First-principles data

h-BN-like bulk AlN (layers kept flat) with 8.33% cation-site Zn and 8.33% anion-site O substitution, stress-free, Al44Zn4N44O4 SQS supercell, one configuration | HSE06 on r2SCAN+rVV10 geometries (remark: not checked against measurements) | ΔEv relative to wurtzite (anion alignment) 0.87 eV | conduction-band offset relative to the wurtzite phase, aligned at the anions 0.34 eV
layered hexagonal (held flat) AlN with Dy on 8.33% of the cation sites, stress-free, one quasi-random Al44Dy4N48 cell | HSE06 on r2SCAN+rVV10 geometries (remark: not checked against measurements; 4f levels left out) | ΔEv relative to wurtzite (anion alignment) 1.03 eV | conduction-band offset relative to the wurtzite phase, aligned at the anions 0.12 eV
Y-doped rocksalt Ga0.75Sc0.25N with 16.7% of the cation sites substituted, stress-free, Ga28Sc12Y8N48 SQS supercell, one configuration | HSE06 on r2SCAN+rVV10 geometries (remark: not checked against measurements) | ΔEv relative to wurtzite (anion alignment) 0.59 eV | conduction-band offset relative to the wurtzite phase, aligned at the anions -0.14 eV
GaN constrained to the flat-layered hexagonal structure with Sc (50% of total cations) progressively filling consecutive cation layers stacked along [0001], Ga24Sc24N48 supercell, zero stress | HSE06 on r2SCAN+rVV10 geometries (remark: not checked against measurements) | ΔEv relative to wurtzite (anion alignment) 0.57 eV | conduction-band offset relative to the wurtzite phase, aligned at the anions 0.16 eV
Yb-doped rocksalt GaN with 33.3% of the cation sites substituted, stress-free, Ga32Yb16N48 SQS supercell, one configuration | HSE06 on r2SCAN+rVV10 geometries (remark: not checked against measurements; 4f levels left out) | ΔEv relative to wurtzite (anion alignment) 0.50 eV | conduction-band offset relative to the wurtzite phase, aligned at the anions 0.12 eV
In-doped rocksalt GaN with 16.7% of the cation sites substituted, stress-free, Ga40In8N48 SQS supercell, one configuration | HSE06 on r2SCAN+rVV10 geometries (remark: not checked against measurements) | ΔEv relative to wurtzite (anion alignment) 0.16 eV | conduction-band offset relative to the wurtzite phase, aligned at the anions -0.57 eV
zinc blende Zn0.67Mg0.33O with uncompensated vacancies on 2.08% of the O sites, stress-free, Zn32Mg16O47 SQS supercell, one configuration | HSE06 on r2SCAN+rVV10 geometries (remark: not checked against measurements) | ΔEv relative to wurtzite (anion alignment) -0.12 eV | conduction-band offset relative to the wurtzite phase, aligned at the anions -0.14 eV
Zn/Si co-doped rocksalt GaN with 4.17% Zn and 4.17% Si on the cation sites, stress-free, Ga44Zn2Si2N48 SQS supercell, one configuration | HSE06 on r2SCAN+rVV10 geometries (remark: not checked against measurements) | ΔEv relative to wurtzite (anion alignment) 0.19 eV | conduction-band offset relative to the wurtzite phase, aligned at the anions -1.21 eV